Calculated properties

r2SCAN+rVV10 predicts that a shorted capacitor of polar (Pca21) Hf0.5Zr0.5O2 (111) between Ir(111) electrodes (6 cation planes thick, ordered alloy, fcc Ir strained to fit the film, abrupt single-domain model, polarization counted from cubic fluorite, with 1/2 F added for each outermost cation at its top interface, at the bottom electrode) (remark: this method missed its lab check; includes any change in the interface's bonding) has a change in electron Schottky barrier height on polarization reversal (P away from minus toward the electrode) of -0.12 eV and an effective screening length λ_eff of -0.015 Å.
RPBE on r2SCAN+rVV10 geometries predicts that a shorted metal-ferroelectric-metal structure of Pca2_1 Hf0.5Zr0.5O2(001) with Pt(110) as top and bottom electrodes (8 cation planes thick, ordered alloy, fcc Pt strained to fit the film, abrupt single-domain model, polarization counted from cubic fluorite) (remark: the same calculation in r2SCAN+rVV10 missed its lab check; the electrode is strained by up to 5.7%; an electrode reconstructed; includes any change in the interface's bonding) has a change in electron Schottky barrier height on polarization reversal (P away from minus toward the electrode) of -0.81 eV.